At the r2SCAN and r2SCAN+rVV10 level, AsSeS (space group P2_1, monoclinic) (remark: signs depend on the cell's orientation) shows an ionic contribution to the Pockels coefficient r22 of 3.08 pm/V, an ionic contribution to the Pockels coefficient r12 of -1.37 pm/V, an ionic contribution to the Pockels coefficient r41 of 1.03 pm/V, an ionic contribution to the Pockels coefficient r43 of -1.11 pm/V, an ionic contribution to the Pockels coefficient r61 of -0.11 pm/V and an ionic contribution to the Pockels coefficient r52 of -0.17 pm/V.
According to r2SCAN+U, Ca3Cr2O7 (space group Cmc21) (remark: without LO-TO splitting) has a maximum zone-center phonon frequency (no LO-TO splitting) of 800 cm^-1.
According to r2SCAN, Sr3La(CN2)2F5 (space group Cm, monoclinic) has an ω_max of 2129 cm^-1, a highest long-wavelength LO phonon frequency ω_LO of 2127 cm^-1, an average phonon frequency ⟨ω⟩ of 382 cm^-1, a Debye temperature θ_D from the average phonon frequency of 732 K, a widest gap in the phonon density of states of 720 cm^-1 and a zero-point energy (ZPE) of 71.0 meV atom⁻¹.
According to r2SCAN+U, CuCo2(AsO4)2 (space group P-1, triclinic) has a one-dimensional r.m.s. amplitude of vibration of copper atoms at 298 K of 0.086 Å, a one-dimensional r.m.s. amplitude of vibration of cobalt atoms at 298 K of 0.087 Å, a one-dimensional r.m.s. amplitude of vibration of arsenic atoms at 298 K of 0.075 Å and a one-dimensional r.m.s. amplitude of vibration of oxygen atoms at 298 K of 0.097 Å.
At the r2SCAN level, Ba4InNbO8 (space group Cmmm) shows a frequency of the highest polar LO mode of 667 cm^-1.
According to r2SCAN + spin-orbit coupling, Ag2Ga2Te3S (space group C2, monoclinic) (remark: The undoped crystal's own electrons and holes change the coefficient by 10 μV/K or more up to 10¹⁸ per cm³ at 900 K, and the second set's often at heavier doping and lower temperature too. Those values hang on the gap, and on giving electrons and holes the same relaxation time. r2SCAN usually makes a gap too narrow. HSE06 gives these bands a gap of 1.32 eV) has a thermopower S (undoped, best-conducting direction, 600 K) of -524 uV/K, a thermopower S (undoped, best-conducting direction, 900 K) of -382 uV/K, a zero-doping Seebeck coefficient at 600 K in the second most conductive principal direction of -418 uV/K, a zero-doping Seebeck coefficient at 900 K in the second most conductive principal direction of -294 uV/K, a thermoelectric power of the undoped crystal along its least conducting principal axis at 600 K of -509 uV/K and a thermoelectric power of the undoped crystal along its least conducting principal axis at 900 K of -352 uV/K.
According to r2SCAN+U, MgNi2O4 (space group I41/amd) (at 600 K) has a median mean free path of heat carriers of 29 nm, a median v_g of heat-carrying phonons of 4.0 km/s and a median lifetime of heat-carrying phonons of 6.6 ps.
According to r2SCAN + spin-orbit coupling, conduction-band electrons in SrGeO3 (space group C2/c, monoclinic) has a Seebeck coefficient at 600 K and a carrier concentration of 1e+18 cm⁻³ of -474 uV/K, a Seebeck coefficient at 600 K and a carrier concentration of 1e+19 cm⁻³ of -279 uV/K and a Seebeck coefficient at 600 K and a carrier concentration of 1e+20 cm⁻³ of -111 uV/K.
According to r2SCAN+U, Ba3Fe2O6 (space group I4/mmm, tetragonal) (at 300 kelvin) has a median mean free path of heat carriers of 40 nm, a median v_g of heat-carrying phonons of 2.8 km/s and a median lifetime of heat-carrying phonons of 11 ps.
At the r2SCAN level, Ba2MoO5 (space group Pna2_1, orthorhombic) (remark: signs depend on the cell's orientation) shows an e15 component of the piezoelectric stress tensor of 0.34 C/m2, an e24 component of the piezoelectric stress tensor of 0.07 C/m2, an e31 component of the piezoelectric stress tensor of 1.36 C/m2, an e32 component of the piezoelectric stress tensor of 0.36 C/m2 and an e33 component of the piezoelectric stress tensor of 2.67 C/m2.
According to HSE06 + spin-orbit coupling, conduction-band electrons in CaSn2S3 (space group I4/mmm, tetragonal) has a highest power factor normalised by the relaxation time at 900 K with a Seebeck coefficient of magnitude no less than 100 microvolts per K of 37 ×10¹⁰ W/(m K² s).
According to r2SCAN, Ba6Y2W3O18 (space group R-3m) has an ω_max of 851 cm^-1, an average phonon frequency ⟨ω⟩ of 299 cm^-1, a Debye temperature θ_D from the average phonon frequency of 574 K, a widest gap in the phonon density of states of 85 cm^-1, a zero-point energy (ZPE) of 55.7 meV atom⁻¹ and a heat capacity per unit mass at constant volume and 298 K of 0.319 J/g·K.
According to r2SCAN, Y3AgO6 (space group P-1, triclinic) (at 600 kelvin) has a median mean free path of heat carriers of 36 nm, a median v_g of heat-carrying phonons of 3.4 km/s and a median lifetime of heat-carrying phonons of 9.0 ps.
At the r2SCAN level, Ca2YSbO6 (space group R-3) (at 300 K) shows a frequency at which the normalised accumulated lattice thermal conductivity reaches 50% of 65 cm^-1 and a frequency at which the normalised accumulated lattice thermal conductivity reaches 90% of 245 cm^-1.
At the HSE06 + spin-orbit coupling level, 1T-SnSeS shows an intrinsic S at 900 K of -513 uV/K.
According to r2SCAN+rVV10, stannite-type Cu2HgSnTe4 has a slope of ω(P) for the highest-energy phonon of 5.4 cm-1/GPa, a mode Grüneisen parameter of the highest-frequency phonon of 1.46, a minimum phonon Gruneisen parameter with a low-frequency cutoff of 50 cm-1 of -0.7 and a B_0 of 52 GPa.